compound, space group, method, energy relative to the wurtzite structure [meV/atom]
GaN (gallium nitride), P63/mmc, PBE+D3(BJ), 481.3
rock-salt CdS, Fm-3m, PBE+D3(BJ), 54.07